Simulation summary

vdW-DF2 predicts that PhSH adsorbed on TiN(111), with a full layer of O in the places of the next N (coverage 1.08 per nm², intact) (remark: the slab relaxes otherwise than in r2SCAN+rVV10; an idealized termination) has a shortest adsorbate–surface S–Ti distance of 2.58 angstrom.
r2SCAN+rVV10 predicts that MeSH adsorbed on bare anatase TiO2(101) (coverage 0.86 per nm², intact) has a shortest adsorbate–surface S–Ti distance of 2.70 angstrom, a largest change in S-H bond length on adsorption of 0.006 angstrom, a largest change in C-H bond length on adsorption of -0.001 angstrom and a largest change in S-C bond length on adsorption of 0.000 angstrom.
RPBE gives adsorbed H2S on bare Ti(0001) (coverage 0.84 per nm², intact) (remark: the slab's magnetism is unchecked; at best metastable, as a reacted form is lower in r2SCAN+rVV10) a shortest adsorbate–surface S–Ti distance of 2.51 angstrom.
r2SCAN+rVV10 predicts that atomic S adsorbed on bare C54-TiSi2(001) (coverage 0.64 per nm²) (remark: the thin slab distorts; the surface is metastable, as it has a lower form) has a shortest adsorbate–surface S–Ti distance of 2.73 angstrom and a shortest adsorbate–surface S–Si distance of 2.23 angstrom.